Calculated properties

optB88-vdW//rev-vdW-DF2 run on CH₃C(C)OH(ads) → CH₃C(C)O(ads) + H(ads) on the Rh(111) surface (remark: not checked against measurements) finished: reaction energy (each species adsorbed separately) = 0.09 eV
optB88-vdW//rev-vdW-DF2 run on dissociation of adsorbed Ni(CO)₄ into adsorbed Ni(CO)₃ and CO on the Si-terminated NiSi₂(111) surface (remark: this method puts whole depositions too far uphill) finished: reaction energy (each species adsorbed separately) = -0.10 eV
optB88-vdW//r²SCAN+rVV10 run on Mo(110) (clean surface), reaction [C5H7O2]* + Mo(C6H6)2 → [C5H7O2]Mo(C6H6)* + C6H6 at a full inhibitor layer of acetylacetone (enol) (bound by Hacac → C5H7O2* + ½ H2; 3.3 per nm²), less one molecule per cell,, 1.54 nm² periodic slab model (remark: not checked against measurements; a structure isn't fully relaxed; other bonds change too) finished: reaction energy (from the separated reactants to the separated products) = -1.79 eV
r²SCAN+rVV10 run on otherwise clean Si(001)-2×1, reaction H* + Cl* → HCl(g) (recombinative desorption) at neighbouring atoms of two dimers in one row (Si-H and Ge-Cl), 2.36 nm² cell (remark: not checked against measurements; a state with two lone dangling bonds may have a lower, spin-polarized form) finished: reaction energy (to the separated products) = 2.15 eV
RPBE//rev-vdW-DF2 run on bromine transfer from adsorbed Ta(NH)Br₃ to the N-terminated ε-TaN(10-11) surface to form adsorbed Ta(NH)Br₂ (remark: this method puts whole depositions too far uphill) finished: reaction energy (each species adsorbed separately) = -1.34 eV
rev-vdW-DF2 run on CH₃CH₂CHCH₂(ads) → CH₃CHCHCH₂(ads) + H(ads) on the Ru(0001) surface (remark: not checked against measurements) finished: reaction energy (each species adsorbed separately) = -0.39 eV
optB88-vdW//rev-vdW-DF2 run on elementary step IrF₂* + H* → IrF* + HF* on Ir(111) (remark: this method puts whole depositions too far uphill) finished: reaction energy (each species adsorbed separately) = -0.22 eV
optB88-vdW//rev-vdW-DF2 run on CHOH* → CH* + OH* on Al/Ir-terminated IrAl(110) (remark: not checked against measurements) finished: reaction energy (each species adsorbed separately) = -0.20 eV